compound & case & functional & remark & result \\
\hline
O overlayer of adatoms on Al-terminated NiAl(100) & A = 1.0 nm² & rev-vdW-DF2 & not checked against measurements; lies above a mixture of thinner and denser layers in rev-vdW-DF2 & mean energy of formation per adsorbate from O$_2$(g) at 4.0 per nm² -4.14 eV \\
CH$_3$C* on Rh(100) & A = 1.16 nm² & RPBE//rev-vdW-DF2 & a forced packing, past saturation & integral formation energy per adsorbate at 11.2 nm⁻², CH$_4$(g)/H$_2$(g) references 2.82 eV; integral formation energy per adsorbate at 12.0 nm⁻², CH$_4$(g)/H$_2$(g) references 3.20 eV \\